First-principles data

- Al₄BiAs₂Sb (R3m): MACE-MPA-0 (machine-learned potential) volume 27 Å³ per atom
- barium lanthanum copper oxide Ba₂LaCu₃O₇ (Pmmm), under biaxial strain of +1% in the (001) plane: PBEsol density of states within about 0.4 eV of the Fermi level 0.452 states/eV per atom